| compound | symmetry | case | theory | energy of formation [eV/atom] |
|---|---|---|---|---|
| Ga3Cu6P10 | P-4m2 | spin-unpolarized | r2SCAN+rVV10 | -0.11 |
| Al2O5C | Pca2_1 | - | HSE06+D3 | -2.50 |
| Zr5C3 | P2_1/m | - | DFT-r2SCAN | -0.81 |
| In2MnCdCu2O6 | Pm | - | r2SCAN+U | -1.47 |
| ordered Sn0.5Ge0.5N | I-42d | - | r2SCAN+rVV10 | 0.26 |
| Ag2LiF6 | C2/c | - | HSEsol | -1.48 |
| GaSc2Fe3O9 | P-3c1 | - | r2SCAN+U | -2.46 |
| W2SnZrN6 | P-3 | - | r2SCAN+rVV10 | -0.64 |